Calculated properties

Calculations on CuAs2 (Pnnm) with DFT-r2SCAN yield a formation energy from the elements of 0.09 eV atom⁻¹.
Calculations on LaCu4P3 (P4/nmm) with linear response in r2SCAN yield a λep (r2SCAN, with any SOC correction) of 0.24.
Calculations on Cu2MgTe2 (P-3m1) with HSE06+D3 yield a magnetic moment of 0.00 Bohr magnetons per atom.
With DFT-r2SCAN, we obtain for PaUTi (P6_3/mmc) a magnetic moment of 0.00 Bohr magnetons per atom.